First-principles data

With vdW-DF-cx, we obtain for KRh$_{2}$P$_{2}$ (No. 139) a DOS within ~0.2 eV of E$_{F}$ of 0.327 states/eV per atom.
With HSE06, we obtain for a (10-10)-oriented slab of Y$_{3}$NiIn$_{5}$ (~13 Å thick, indexed on the ordered crystal's axes, outermost In replaced by Tl) a DOS within ~0.2 eV of E$_{F}$ of 0.379 states/eV per atom.
With r2SCAN, we obtain for a (10-10)-oriented In$_{2}$Au$_{2}$Sn surface (No. 164) (slab thickness = 11.9 Å) a DOS within ~0.2 eV of E$_{F}$ of 0.456 states/eV per atom.
Calculations on FePt$_{3}$Ni$_{4}$ (No. 71) with r2SCAN yield a DOS within ~0.2 eV of E$_{F}$ of 0.804 states/eV per atom, a spin polarization near the Fermi level of -72.45 % and a maximum local spin moment of 3.413 μB.
With PBEsol, we obtain for YZr$_{3}$C$_{2}$S$_{2}$ (No. 156) a DOS within ~0.2 eV of E$_{F}$ of 0.374 states/eV per atom, a G$_{VRH}$ of 112.4 GPa, an E$_{Hill}$ of 273.5 GPa, an elastic constant C$_{11}$ of 290.5 GPa, an elastic constant C$_{12}$ of 85.39 GPa and an elastic constant C$_{13}$ of 96.22 GPa.
With r2SCAN, we obtain for the (10-10) surface of ZrIrAs (P-62m) (5.7 Å film) (remark: doubtful: the cells may differ in a second way, such as a distortion that only some of them made, so their differences needn't come from the stated change) a DOS within ~0.2 eV of E$_{F}$ of 0.666 states/eV per atom.
Calculations on a (1 0 0)-oriented NbRh surface (No. 51) (slab thickness = 6.8 Å) with SG4 yield a DOS within ~0.2 eV of E$_{F}$ of 1.214 states/eV per atom.
Calculations on a (1 1 0)-oriented Zn$_{3}$Al surface (No. 123) (slab thickness = 9.8 Å) with HSE06 yield a DOS within ~0.2 eV of E$_{F}$ of 0.368 states/eV per atom.
Calculations on a (1 0 0)-oriented Ir$_{3}$Zn surface (No. 139) (slab thickness = 9.6 Å) with vdW-DF yield a DOS within ~0.2 eV of E$_{F}$ of 0.995 states/eV per atom.
With HSE12, we obtain for the (110) surface of Mg2Pd4Sn3 (C2/m) (7.8 Å film) a DOS within ~0.2 eV of E$_{F}$ of 0.310 states/eV per atom.
With HSE06, we obtain for the (100) surface of HfNbSn (I4/mmm) (4.0 Å film) a DOS within ~0.2 eV of E$_{F}$ of 0.949 states/eV per atom.
With HISS, we obtain for a (1 0 0)-oriented Zr$_{8}$Au surface (No. 139) (slab thickness = 9.6 Å) a DOS within ~0.2 eV of E$_{F}$ of 0.815 states/eV per atom.
With r2SCAN, we obtain for Nb$_{3}$TiC$_{2}$Ge$_{2}$ (No. 156) a DOS within ~0.2 eV of E$_{F}$ of 0.464 states/eV per atom.
With SOGGA, we obtain for the (001) surface of Rh2Sn (Pnma) (8.0 Å film) a DOS within ~0.2 eV of E$_{F}$ of 1.102 states/eV per atom.
Calculations on a (10-10)-oriented ScAl$_{2}$ surface (No. 194) (slab thickness = 9.2 Å) with LDA yield a DOS within ~0.2 eV of E$_{F}$ of 0.830 states/eV per atom.
Calculations on a (0001) film of Au3Sb2 (about 8 Å thick, with Ni for the outermost Au) with HSE06 yield a DOS within ~0.2 eV of E$_{F}$ of 0.590 states/eV per atom.